Simulation summary

Ta3Si [I-4] by r2SCAN meta-GGA → volume 16.8 Å^3/atom
CdB2O4 [Ama2] by r2SCAN meta-GGA → volume 8.8 Å^3/atom